First-principles data

Calculations on a surface Hf atom (bonded to 6 O; 1.7 Å below the adsorbate-free surface's top heavy atom) beside reacted SiMe3Cl (split into C3H9Si (on N) and Cl (on Hf)) on aminated monoclinic HfO2(001) (bridging NH2: 3.8 nm⁻², bridging OH: 3.8 nm⁻²) (0.95 nm⁻² coverage) with r2SCAN+rVV10 (remark: the surface is metastable, as it has a lower form; other products may be lower) yield a shortest Hf–O bond length of 1.96 Å and a max. Hf-O bond distance of 2.20 Å.